Calculated properties

## PbSiC2 (R3m)
r2SCAN+rVV10 results
density ρ: 7.281 g/cc
average nearest-neighbor distance: 1.973 Å
a-axis length: 2.988 Å
unit-cell parameter c: 45.88 Å
average distance from the Pb site to the atoms in its nearest-neighbour shell: 2.663 Å

## O2Sc (#141)
r2SCAN meta-GGA results
density ρ: 3.067 g/cc
average nearest-neighbor distance: 2.060 Å
a-axis length: 4.045 Å
unit-cell parameter c: 10.19 Å
minimum distance from Sc to any other atom: 2.060 Å

## Ba2CuH6 (I4/mmm)
r2SCAN meta-GGA results
density ρ: 4.755 g/cc
average nearest-neighbor distance: 2.118 Å
a-axis length: 4.020 Å
unit-cell parameter c: 14.88 Å
average distance from the H site to the atoms in its nearest-neighbour shell: 2.606 Å

## C4O2Se4 (P21/c), at 3 GPa
HSE06+D3 results
density ρ: 3.939 g/cc
average nearest-neighbor distance: 1.497 Å
distance from oxygen to the closest atom in its first coordination shell: 1.205 Å
longest center-to-vertex distance in the O coordination polyhedron: 1.205 Å
dilatation ΔV/V: -18.31 %

## Au3W (#194)
r2SCAN meta-GGA results
density ρ: 18.86 g/cc
average nearest-neighbor distance: 2.805 Å
a-axis length: 5.899 Å
unit-cell parameter c: 4.529 Å
Au-site bond length averaged over the 12 nearest neighbours: 2.896 Å

## Cs2F6Re (#164)
GGA-PBEsol results
density ρ: 5.608 g/cc
average nearest-neighbor distance: 2.221 Å
a-axis length: 6.241 Å
unit-cell parameter c: 4.969 Å
Cs-site bond length averaged over the 12 nearest neighbours: 3.156 Å
experiment: a = 6.32, c = 4.99 Å (trigonal)

## B2Ga2N3P (#156)
r2SCAN+rVV10 results
density ρ: 3.976 g/cc
average nearest-neighbor distance: 1.823 Å
a-axis length: 2.584 Å
unit-cell parameter c: 16.91 Å
P-site bond length averaged over the 3 nearest neighbours: 1.724 Å

## MgPdY (#62)
r2SCAN meta-GGA results
density ρ: 5.626 g/cc
average nearest-neighbor distance: 2.841 Å
a-axis length: 7.148 Å
lattice constant b: 4.203 Å
unit-cell parameter c: 8.630 Å
minimum distance from Pd to any other atom: 2.767 Å